Calculated properties

1. amorphous indium-zinc oxide (1:1 In:Zn), O atom (bonded to 1 In and 3 Zn; to 2 In and 2 Zn without the defect; 3.06 Å from the defect) at an O vacancy (charge +2; the missing O was bonded to 1 In and 3 Zn; nearest metals Zn at 2.3 Å, Zn at 2.3 Å, Zn at 2.5 Å, In at 2.5 Å and Zn at 3.0 Å): LAK on r2SCAN geometries (remark: such values missed their lab check; a learned potential made the glass) quadrupole coupling C_Q of ¹⁷O 1.92 MHz
2. fluorinated ZnO(10-10) in the wurtzite structure, 11.9×10¹⁴ F/cm², reaction Zn* + 2 F* + NMe3(g) → Zn vacancy + ZnF2(NMe3)(g) at a top Zn atom (originally bonded to 4 F and 1 O), cell area 1.34 nm²: HSE06-D3(BJ)//r2SCAN+rVV10 (remark: not checked against measurements; the surface is metastable, as it has a lower form) overall reaction energy per atom removed 1.56 eV
3. monoclinic (P21/c) Hf0.5Zr0.5O2 where Al and Sc occupy 3.12% and 3.12% of the cation sites and compensating vacancies occupy 1.56% of the O sites, stress-free, Hf15Zr15AlScO63 SQS supercell, one configuration: LDA mean static permittivity (at fixed strain) 18.5, lowest principal static permittivity (at fixed strain) 15.5, middle principal static permittivity (at fixed strain) 19.4, highest principal static permittivity (at fixed strain) 20.7
4. BHOC(CF3)(CHC(CF3)(O)) surface species on Rh(111): RPBE//rev-vdW-DF2 (remark: the same calculation in rev-vdW-DF2 missed its lab check) formation energy (against BH3(g), H2O(g), CH4(g), HF(g) and H2(g)) 9.61 eV
5. (101)-oriented α-cristobalite SiO2 with a single-silanol surface concentration of 4.9 × 10¹⁴ cm⁻², surface O atom (bonded to H and Si, and to In of the adsorbate; 0.1 Å above the adsorbate-free surface's top heavy atom) beside the adsorbed product of the step In-O-H* + Hf(NMe2)4 → In-O-Hf(NMe2)3* + HNMe2 (earlier: InMe3 binds at O-H and loses Me as CH4, then H2O replaces the grafted group's Me with OH, releasing CH4 (twice)), adsorbate coverage of 0.61 per nm²: r2SCAN on r2SCAN+rVV10 geometries (remark: the product may have lower forms) Bader charge of O (ground state) -1.48 e, Bader charge of O (with the core hole, counting its charge) -0.90 e
6. reaction 3 RhCp(CO)2(g) + 8 SiH3Cl(g) → Rh3Si4(s) + 3 CpH(g) + 4 SiCl2(g) + 6 CO(g) + 21/2 H2(g): CCSD(T) with measured sublimation enthalpies and rev-vdW-DF2's formation energy of the solid reaction enthalpy at 298 K 2.07 eV
7. Cu2ScSi2 (I4/mmm), monocrystalline, zero surface specularity, mean over crystallographic orientations: PBEsol + a Boltzmann size-effect model (remark: not checked against measurements; its bulk resistivity comes from a calculation that missed its lab check) thin-film resistivity at 295 K (5 nm thick) 25.1 μΩ cm, thin-film resistivity at 295 K (10 nm thick) 17.7 μΩ cm, thin-film resistivity at 295 K (20 nm thick) 13.6 μΩ cm, thin-film resistivity at 295 K (50 nm thick) 11.0 μΩ cm
8. gas-phase dissociative electron attachment e⁻ + CpH → Cp⁻ + H, parent molecule: cyclopentadiene: r2SCAN-D4//ωB97X-D3(BJ) (remark: not checked against measurements) thermochemical threshold energy at 0 K 1.57 eV
9. BF3(a) → BF2(a) + F(a) on the Mo(111) facet: harmonic transition-state theory on optB88-vdW//rev-vdW-DF2 (remark: the same calculation in rev-vdW-DF2 missed its lab check on barriers) log10 of the forward rate constant in s⁻¹ (200 °C) 10.0, log10 of the forward rate constant in s⁻¹ (300 °C) 10.6, log10 of the forward rate constant in s⁻¹ (400 °C) 11.0, log10 of the backward rate constant in s⁻¹ (300 °C, per site at unit coverages) 10.9, log10 of the reaction probability per collision from the gas (300 °C) 0.0
10. gas-phase reaction e + IrHCl2 → IrHCl + Cl⁺ + 2e: r2SCAN-D4//ωB97X-D3(BJ) (remark: not checked against measurements) thermochemical threshold energy at 0 K 17.15 eV
11. Ru adatom (single) on Ru(0001), top layer Ru_3Bi in composition: PBEsol (remark: the clean slab's structure differs between functionals; the added element's arrangement is assumed) energy change on exchange with a surface atom -2.685 eV
12. orthorhombic antipolar HfO2 (space group No. 61, Pbca) containing titanium on 6.25% of its cation sites, epitaxially strained to the (001) plane of the polar phase at +3% biaxial strain, in its own lowest-energy orientation, single Hf30Ti2O64 SQS: LDA (remark: not checked against measurements) energy relative to the monoclinic film 92.4 meV per formula unit